Calculated properties

## Tl₂NiMnO₆ in R3
r2SCAN+U, averaged at 300 K results
mean hole effective mass mh*: 3.66 mₑ

## Al₂CO (aluminum monoxycarbide) in Pmc2₁
r2SCAN, averaged at 300 K results
mean hole effective mass mh*: 0.80 mₑ

## chalcopyrite magnesium germanium arsenide
a calculation of effective masses (r2SCAN on HSE06's structure, without spin-orbit coupling) results
mean hole effective mass mh*: 0.38 mₑ
electron density-of-states effective mass: 0.11 mₑ
m*e along the lightest axis: 0.11 mₑ
heaviest principal electron mass: 0.12 mₑ
interband spacing to the next-higher band at the electron band edge: 0.43 eV
m*_DOS,h: 0.39 mₑ

## ThTe₂I₂ in C2/m
r2SCAN, averaged at 300 K results
mean hole effective mass mh*: 1.17 mₑ